DFT results

At the HSE06 hybrid DFT level, the neutral point defect Vac_Al in wurtzite AlP (periodic cell with 36 atoms) (remark: doubtful) shows a calculated widest gap near the Fermi level of 1.564 eV and a net spin moment of the cell of 3 μB. In experiments on undoped AlP (F-43m), the band gap is 2.45 eV (300 K).